Computed values

We ran r²SCAN on Ta₄WRu in P4/mmm, No. 123 and found that its phonon-limited resistivity at 300 K is 11.3 μΩ cm.